Computed values

With LDA, we obtain for an α-PbO2-type TiO2 supercell of 16 formula units with 2 Ti replaced by Y and another 1 by Mo (lowest arrangement found, stress-free) (remark: the same calculation in r2SCAN+rVV10 missed its lab check; the rutile cell is partly reconstructed; the rutile cell can't hold a distortion that may lower it; the α-PbO2-type cell is partly reconstructed; these methods wrongly put other TiO2 phases below rutile; the α-PbO2-type cell's phonons weren't tested) an E − E_rutile of -84.8 meV per formula unit.
With HSE06 on r2SCAN+rVV10 geometries, we obtain for Mg/Nb-codoped HfO2 in the antipolar Pbca phase, 3.12 cation% Mg and 6.25 cation% Nb (stress-free, one quasi-random Hf29Nb2MgO64 cell) (remark: not checked against measurements) a calculated electronic band gap (counting any defect levels) of 4.65 eV.
With LAK on r2SCAN geometries, we obtain for a Ga atom (bonded to 4 O; 2.54 Å from the defect) at an O vacancy with one H 4.6 Å away (charge +1; as H on metal; the missing O was bonded to 1 In and 3 Zn; the metals nearest to the vacant site are Zn at 1.9 Å, Zn at 2.3 Å, In at 2.6 Å, Zn at 2.9 Å and Ga at 3.2 Å) in a-InGaZnO4 obtained at a quenching rate of 270 K ps⁻¹ (remark: such values missed their lab check; a learned potential made the glass; includes a lasting rearrangement of the glass; the sign means little, as η is near 1) a NQCC C_Q for Ga-71 of -18.0 MHz.
With r2SCAN, we obtain for a Zn atom (bonded to 5 O; 3.43 Å from the defect) at an O vacancy holding one H (charge -1; as H on metal; the missing O was bonded to 1 Ga and 3 Zn; nearest metals Zn at 1.7 Å, Ga at 2.1 Å, Zn at 2.5 Å, Zn at 2.8 Å and In at 2.8 Å) in amorphous oxide with a metal composition of In:Ga:Zn = 2:1:2 (remark: not checked against measurements; a learned potential made the glass; it may ionize in a larger cell; metals trap two of the electrons, and in HSE06 such forms are almost never as stable as charge +1; without the cell's charged background, about 0.2 eV higher per unit of positive charge; with the core hole its sign may differ) a Zn 1s XPS binding energy shift (initial-state approximation) referenced to the mean of all Zn sites in the defect-free film of -0.37 eV and an initial-state contribution to the Zn 1s binding energy shift, referenced to the same atom with no defect present of 0.12 eV.
With r2SCAN+rVV10, we obtain for an O atom (bonded to C and Hf) of intact adsorbed Hf(OEt)4 on clean Ru(0001) surface (coverage 0.63 per nm²) an O–C bond length of 1.41 Å, an O–Hf bond length of 1.92 Å and a z coordinate relative to the highest non-hydrogen atom of the slab without adsorbate of 3.9 Å.
With ωB97M-V//ωB97X-D3(BJ), we obtain for the gas-phase dissociative electron attachment e⁻ + WCl5(py) → WCl4(py)⁻ + Cl (py: pyridine) (remark: not checked against measurements) a 0 K thermochemical threshold energy of 0.56 eV.
Calculations on the surface reaction BHF_ads → BH_ads + F_ads on single-crystal Ir(100) with harmonic transition-state theory on RPBE//rev-vdW-DF2 yield a log10 of the forward rate coefficient in s⁻¹ at 200 °C of 2.8, a log10 of the forward rate coefficient in s⁻¹ at 300 °C of 4.4, a log10 of the forward rate coefficient in s⁻¹ at 400 °C of 5.5 and a log10 k_b (s⁻¹ per site, unit coverages) at 300 °C of 5.4.
With r2SCAN+rVV10 on rescaled rev-vdW-DF2 geometries, we obtain for F at a subsurface interstitial site of the CsCl-structured RuSi(110) surface terminated by both Ru and Si (1.4 F atoms/nm², most stable site 2.15 to 4.3 Å deep) (remark: the same calculation in rev-vdW-DF2 missed its lab check on pure metals) a ΔE_abs = E(host + F) + ½ E(H2, gas) − E(host) − E(HF, gas) of 4.41 eV and an energy difference ΔE with respect to F at the surface adsorption site of 5.39 eV.
With rev-vdW-DF2//r2SCAN+rVV10, we obtain for the reaction Pd* + 2 Cl* + 2 H2O(g) → Pd vacancy + Pd(OH)2(g) + 2 HCl(g) at a top Pd atom (originally bonded to 4 Cl) on α-PdCl2(110) (1.55 nm² cell) (remark: r2SCAN+rVV10 missed its lab check on which materials etch) an overall reaction energy per atom removed of 6.27 eV.
With LAK on r2SCAN geometries, we obtain for an O atom (bonded to 1 Ga and 2 Zn; 3.31 Å from the defect) at an O vacancy holding one H (charge -1; as H on metal; the missing O was bonded to 1 Ga and 3 Zn; nearest metals Zn at 1.8 Å, Zn at 1.9 Å, Zn at 1.9 Å, Ga at 2.3 Å and Zn at 3.2 Å) in amorphous Ga-Zn oxide (Ga:Zn = 1:2) (remark: such values missed their lab check; a learned potential made the glass; metals trap two of the electrons, and in HSE06 such forms are almost never as stable as charge +1) a ¹⁷O C_Q of -3.27 MHz.
Calculations on CdTe (F-43m) with N on 3.12% of the Te sites (4.5×10²⁰ cm⁻³) (periodic array of neutral dopants, at the undoped r2SCAN+rVV10 lattice, no spin-orbit coupling) with TASK on r2SCAN geometries (remark: not checked against measurements) yield a height of the valence-band maximum (VBM) above the Fermi energy of 0.112 eV and an ε_c − ε_F of 1.847 eV.
With ωB97X-D3(BJ), we obtain for the reactant complex of the gas-phase reaction Hf(N(CH3)2)4 + C6H5OH → Hf(OC6H5)(N(CH3)2)3 + HN(CH3)2 (singlet; second reactant: a molecular model of a phenolic hydroxyl; surface modeled: an oxidised carbon mask, or a resist) a scissile Hf–N bond distance of 2.11 Å, a Mayer bond order for the hafnium–nitrogen bond that undergoes cleavage in the reaction of 0.81, a scissile H–O bond distance of 1.00 Å, a Mayer bond order for the hydrogen–oxygen bond that undergoes cleavage in the reaction of 0.88, a Hf–O distance (bond formed in the reaction) of 3.46 Å and a Mayer bond index of the Hf-O bond that the reaction creates of 0.08.
Calculations on Co incorporated on the Al sublattice in NbAl3 [No. 139] (the lowest of the inequivalent sites) with r2SCAN (remark: not checked against measurements) yield a defect formation energy of dissolved Co, chemical potentials fixed by bulk Co and bulk Al of 1.11 eV.
With HSE06, we obtain for Ir incorporated on the Zr sublattice in baddeleyite (ZrO2) (net spin 1 μB at charge 0 and 0 μB at charge -1) (remark: such values missed their lab check) a reorganisation energy λ for q = 0, starting at the q = -1 equilibrium geometry of 0.82 eV, a Huang–Rhys factor S for relaxation in charge state 0 from the geometry of charge state -1 of 15, an effective phonon energy ħΩ in charge state 0, along the 0/-1 configuration coordinate of 46 meV, a reorganisation energy λ for q = -1, starting at the q = 0 equilibrium geometry of 0.82 eV, a Huang–Rhys factor S for relaxation in charge state -1 from the geometry of charge state 0 of 15 and an effective phonon energy ħΩ in charge state -1, along the 0/-1 configuration coordinate of 45 meV.
With transition-state theory on r2SCAN+rVV10, we obtain for the reaction Cl* + H* → HCl(g) (recombinative desorption) at a threefold atom at the trench's edge and the dimer atom that it bears (In-Cl and As-H) on otherwise clean InAs(001) with the β2(2×4) reconstruction (2.96 nm² cell) (remark: this method missed its lab check on barriers; the products lie above the transition state) a log₁₀ of the first-order rate constant for barrier crossing at 400 °C, in s⁻¹ of 5.4, a log₁₀ of the first-order rate constant for barrier crossing at 550 °C, in s⁻¹ of 6.8 and a log₁₀ of the first-order rate constant for barrier crossing at 700 °C, in s⁻¹ of 7.8.
Calculations on a Ga atom (bonded to 4 O; 3.76 Å from the defect) at an O vacancy holding two H (charge 0; as two H on metals; the missing O was bonded to 3 In and 1 Zn; nearest metals In at 2.2 Å, Zn at 2.2 Å, In at 2.3 Å, In at 2.5 Å and Ga at 3.2 Å) in amorphous oxide with a metal composition of In:Ga:Zn = 4:1:1 with HSE06 on r2SCAN geometries (remark: such values missed their lab check; a learned potential made the glass) yield a NQCC C_Q for Ga-71 of 22.2 MHz.